Computed values

ωB97M-V//r²SCAN+rVV10 gives SiH2(NEt2)2 adsorbed on hydroxylated bixbyite In2O3(111), with 3.4 bridging OH per nm² (coverage 0.56 per nm², intact) (remark: not checked against measurements; at best metastable, as a reacted form is lower in r2SCAN+rVV10; a bond of the surface opens) an adsorption energy (negative if bound) of -1.71 eV.
B3LYP-D4/C-PCM gives the aqueous cleavage of the Si-P bond of SiF3-PH2 (a cluster model of phosphorus-doped silicon) by HF (3 further explicit waters, etchant at 1 mol/L, associative path) (remark: this method missed its lab check) a Gibbs energy rise at 25 °C (between the two points that set ωB97M-V's barrier) of 32.1 kJ/mol.
DD-PBE0 on HSE06 geometries gives a complex of a Si atom occupying a Ge lattice site and a Ga atom occupying a Ge lattice site (SiGe–GaGe) in argutite (GeO2) (charge +1, spin 1, about Cs symmetry, nucleus: O with 1 Si at 1.85 Å, 1 Ge at 2.07 Å and 1 Ga at 2.10 Å, 3.09 Å from the atom with the most spin) an isotropic ¹⁷O hyperfine coupling a of -28.1 MHz, an axial ¹⁷O hyperfine coupling b (A∥ = a + 2b) of -62.4 MHz, a quadrupole coupling eQVzz/h of ¹⁷O of -11.6 MHz and a net spin on the atom (in its Voronoi cell) of 0.810 electrons.
harmonic transition-state theory on rev-vdW-DF2 gives the reaction RhCl(CO)2* → Rh(CO)2* + Cl* on Si-terminated MnP-type RhSi(011) (axes b < a < c) precovered with 7.6 CH3 per nm² (1.58 nm² cell) (remark: this method missed its lab check on clean surfaces' barriers; the surface itself rearranges; the layer rearranges into a higher form than its reference, and a lower one may exist; the barrier may be too high, as the path starts above the reactants' lowest state; the search may have missed a lower arrangement of the layer; may be too fast, as any rise to the separated fragments isn't counted) a log10 of the forward rate constant in s⁻¹ (200 °C) of 8.0, a log10 of the forward rate constant in s⁻¹ (300 °C) of 8.9 and a log10 of the forward rate constant in s⁻¹ (400 °C) of 9.6.
HSE06 on r²SCAN geometries gives a Ga atom (bonded to 4 O at 1.83 to 1.91 Å) in amorphous In-Ga-Zn oxide (In:Ga:Zn = 2:1:2) (defect-free, quenched sample 6) (remark: such values missed their lab check; a learned potential made the glass) a quadrupole coupling C_Q of ⁷¹Ga of -14.8 MHz.
r²SCAN+rVV10 gives a zero-bias junction of FE Hf0.5Zr0.5O2(001) (Pca2_1) with O-terminated RuO2(100) on both sides (8 cation planes thick, ordered alloy, rutile RuO2 strained to fit the film, abrupt single-domain model, polarization counted from cubic fluorite, with 1 O added for each outermost cation at its top interface, at the top electrode) (remark: this method missed its lab check; carriers spilled into the film in r2SCAN+rVV10, so barriers and fields reflect a pinned band edge, not the interface; sensitive to spin; includes any change in the interface's bonding) a change in the electron barrier on polarization switching (pointing away from the electrode minus toward it) of -1.22 eV and an effective screening length of -0.108 Å.
rev-vdW-DF2 predicts that Si2Cl6/Si-terminated CoSi2(111) with an Co precoverage of 5.4 nm⁻² (1.12 nm² cell) has a net Bader charge on the adsorbate of -0.13 e, a work function change on adsorption of -0.67 eV and a highest harmonic wavenumber of the adsorbate of 569 cm-1.
PBEsol with a finer k-mesh on r²SCAN+rVV10 geometries predicts that a wurtzite-phase Al0.67Sc0.33N (0001) layer between two grounded Ti-terminated TiN (111) contacts (8 cation planes thick, ordered alloy with zigzag chains of the rarer cation, rock-salt TiN strained to fit the film, abrupt single-domain model, with 1/3 H added for each outermost cation at its top interface, polarized away from the top interface) (remark: the same calculation in HSE06 missed its lab check; the electrode is strained by up to 5.6%) has an electron barrier (interface that the polarization points away from) of 0.57 eV, an electron barrier (interface that the polarization points toward) of 1.52 eV, a hole barrier (interface that the polarization points away from) of 2.36 eV and a hole barrier (interface that the polarization points toward) of 1.42 eV.
r²SCAN predicts that vacancy-mediated Ca diffusion in cubic W (Im-3m) (on W's site, paired with a vacancy of W) has a Bader charge of Ca (in the lowest state) of 1.12 e, a magnetic moment of Ca (in the lowest state) of 0 μB, a relaxation volume (in the lowest state) of 0.8 Å³ and a shortest Ca-W distance (in the lowest state) of 2.76 Å.
HSE06 predicts that an O atom (bonded to 1 C at 1.34 Å and 1 Si at 1.64 Å with an angle of 139°; bonded to the added C; 1.3 Å into the amorphous SiO2 from the interface) at interstitial C (charge -1; spin moment 1 μB; 1.2 Å into the amorphous SiO2 from the interface) in a stack of SiO2 on (1-100) 4H-SiC (remark: one small model of the interface) has an intrinsic-atomic-orbital (IAO) charge of O (ground state) of -0.58 e.
PBEsol at r²SCAN's lattice gives a complex of a Ga monovacancy and a B atom occupying a Ga lattice site (VGa–BGa) in wurtzite GaN (charge 0, C1 symmetry, local vibrational mode: the highest of 6) (remark: the ground state's spin is unsure) a harmonic wavenumber of 816 cm-1.
RPBE ΔSCF on r²SCAN+rVV10 geometries gives a surface Ta atom (bonded to 5 N, and to O of the adsorbate; 0.3 Å below the adsorbate-free surface's top heavy atom) beside reacted MoOCl4 (split into Cl4Mo (on N and Ta) and O (on Ta)) on distorted, bare (100) slab of cubic TaN (coverage 0.65 per nm²) (remark: its lab check passed, but had no case like this; the thin slab distorts; the surface is metastable, as it has a lower form; the slab is probably too thin, so it may be 0.4 eV off; its calibration, in a metal, may not carry over; other products may be lower) a core-level Ta 4f7/2 binding energy (from the Fermi level, calibrated to one measured line) of 24.59 eV.